With RPBE//rev-vdW-DF2, we obtain for the reaction AlH(CH3)2Cl* + RuCl3* → Al(CH3)2Cl* + RuHCl3* on Al/Ru-terminated RuAl(110) (remark: an earlier saddle may be higher) an activation energy relative to the separately adsorbed reactants of 0.00 eV. Calculations on the reaction NH* + O* → OH* + N* on Al-terminated D023-ZrAl3(110) with rev-vdW-DF2 (remark: this method missed its lab check) yield an activation energy relative to the separately adsorbed reactants of 1.37 eV. Calculations on the reaction Mo(C6H6)2* + O* → Mo(C6H6)* + cyclo[CH(O)CHCHCHCHCH]* on Mo(111) with RPBE//rev-vdW-DF2 (remark: the path may rise further; only an estimate, as no saddle converged) yield an activation energy relative to the separately adsorbed reactants of 0.72 eV. Calculations on the surface reaction CHCCCHCHO(ads) + O(ads) → CHCCCHCO(ads) + OH(ads) on Ir(100) with RPBE//rev-vdW-DF2 yield an activation energy relative to the separately adsorbed reactants of 1.22 eV. Calculations on the reaction Ru(chd)(CO)3* + O* → Ru(CO)3* + cyclo[CH(O)CH2CH2CHCHCH]* on Ru(10-15) (chd: 1,3-cyclohexadiene) with rev-vdW-DF2 (remark: this method missed its lab check; the barrier may be far too high, as the path may not begin at the reactant's lowest pose; only an estimate, as no saddle converged) yield an activation energy relative to the separately adsorbed reactants of 2.96 eV. Calculations on the step Rh(CH$_2$CHCH$_2$)$_3$* + O* → Rh(CH$_2$CHCH$_2$)$_2$* + CH$_2$CHCH$_2$O* on Rh(111) with a preadsorbed O coverage of 10.2 nm⁻² (cell cross-section 1.57 nm^2) with optB88-vdW//rev-vdW-DF2 (remark: the same calculation in rev-vdW-DF2 missed its lab check on clean surfaces' barriers; an adsorbed state may be short-lived; only an estimate, as no saddle converged) yield an activation energy relative to the separately adsorbed reactants of 1.08 eV. With rev-vdW-DF2, we obtain for the reaction TiCpCl3* + SiH3* → TiCpCl2* + SiH3Cl* on Si/Ti-terminated C54-TiSi2(131) (axes a < b < c) (remark: this method missed its lab check; a much lower path may exist) an activation energy relative to the separately adsorbed reactants of 1.94 eV. Calculations on AlCl2* + CuI* → AlCl2I* + Cu* over the Al/Cu-terminated (101) face of theta-CuAl2 with RPBE//rev-vdW-DF2 (remark: the saddle is only one stage's, and another may be higher; DFT didn't follow the whole path) yield an activation energy relative to the separately adsorbed reactants of 0.18 eV. Calculations on the step Al(C$_2$H$_5$)$_3$* + CuCl* → Al(C$_2$H$_5$)$_3$Cl* + Cu* on the η2-CuAl(001) surface terminated by Al/Cu (setting b < c < a) with r2SCAN+rVV10//rev-vdW-DF2 (remark: the same calculation in rev-vdW-DF2 missed its lab check; only an estimate, as no saddle converged) yield an activation energy relative to the separately adsorbed reactants of 1.08 eV. With rev-vdW-DF2, we obtain for the reaction HfCpNCl* + H* → HfCpN* + HCl* on Hf/N-terminated HfN(100) (remark: this method missed its lab check; only an estimate, as no saddle converged; a reactant or product has no intact minimum) an activation energy relative to the separately adsorbed reactants of 3.57 eV. With rev-vdW-DF2, we obtain for the reaction Co(acac)2* + H* → Co(acac)* + Hacac* on Si-terminated CoSi2(111) precovered with 8.1 H per nm² (1.49 nm² cell, Hacac: acetylacetone (enol), acac: acetylacetonate) (remark: this method missed its lab check on clean surfaces' barriers; the layer has a lower arrangement that the search missed; the barrier may be too high, as the path starts above the reactants' lowest state; DFT didn't follow the whole path) an activation energy relative to the separately adsorbed reactants of 1.20 eV. Calculations on the reaction MoBr$_4$* + SiI$_3$* → MoBr$_3$* + SiBrI$_3$* on Si-terminated hexagonal MoSi$_2$(10-11) with r2SCAN+rVV10//rev-vdW-DF2 (remark: the same calculation in rev-vdW-DF2 missed its lab check; the surface itself rearranges; an adsorbate has partly split; close to its periodic image, so may depend on the cell's size; the path's real top is probably higher; only an estimate, as no saddle converged; further bonds break past the saddle) yield an activation energy relative to the separately adsorbed reactants of 1.13 eV. With r2SCAN+rVV10//rev-vdW-DF2, we obtain for the surface step HfI$_4$* + SiCl$_3$* → HfI$_3$* + SiCl$_3$I* at the Si-terminated (210) surface of HfSi (axes b < c < a) (remark: the same calculation in rev-vdW-DF2 missed its lab check; close to its periodic image, so may depend on the cell's size; the barrier may be too low, as DFT didn't follow the whole path; a much lower path may exist) an activation energy relative to the separately adsorbed reactants of 1.80 eV. With RPBE//rev-vdW-DF2, we obtain for the reaction Ni(tmeda)(C2H5)Cl* + H* → Ni(tmeda)Cl* + C2H6* on Al-terminated Ni2Al3(10-11) (tmeda: tetramethylethylenediamine) (remark: a bond is so stretched that an adsorbate may be little more than its pieces; a pose with a barely broken bond is lower) an activation energy relative to the separately adsorbed reactants of 1.37 eV. With RPBE//rev-vdW-DF2, we obtain for Al(CH$_3$)$_2$* + NiCl$_2$* → Al(CH$_3$)$_2$Cl* + NiCl* on Ni(111) (remark: only an estimate, as no saddle converged) an activation energy relative to the separately adsorbed reactants of 0.51 eV. Calculations on adsorbed TaBr$_5$ reacting with adsorbed H to give adsorbed TaBr$_4$ plus adsorbed HBr on the Si-terminated (10-12) surface of TaSi$_2$ precovered with 13.8 H per nm² (cell cross-section 1.53 nm^2) with RPBE//rev-vdW-DF2 (remark: it may split as it lands; the surface itself rearranges; the barrier may be too high, as the path starts above the reactants' lowest state; the layer rearranges into a higher form than its reference, and a lower one may exist) yield an activation energy relative to the separately adsorbed reactants of 1.59 eV.